Calculated properties

At the RPBE ΔSCF on r2SCAN+rVV10 geometries level, a surface Ta atom (bonded to H and 5 N; 0.5 Å below the adsorbate-free surface's top heavy atom) beside reacted H2S (split into SH (on Ta) and H (on Ta)) on bare cubic TaN(100), distorted (coverage 0.65 per nm²) (remark: its lab check passed, but had no case like this; the thin slab distorts; the surface is metastable, as it has a lower form; the slab is probably too thin, so it may be 0.4 eV off; other products may be lower) shows a Ta 4f7/2 chemical shift referenced to the substrate's own Ta 4f7/2 line of -0.24 eV.
At the HSE06 ΔSCF on r2SCAN+rVV10 geometries level, a Ta atom (in C8H24N4Ta; bonded to 4 N, and to Si of the surface) of reacted Ta(NMe2)5 (split into C6H18N3Ta (on Si) and 2 × C2H6N (on Si)) on bare Si(100), with buckled dimers (p(2×2)) (coverage 0.85 per nm²) (remark: not checked against measurements; other products may be lower; less sure, as electrons probably drifted into a level that the hole pulls down; less sure for a transition metal in a compound) shows a core-level Ta 4f7/2 binding-energy shift (relative to Ta bonded to 5 N in gaseous Ta(NMe2)5) of 0.76 eV.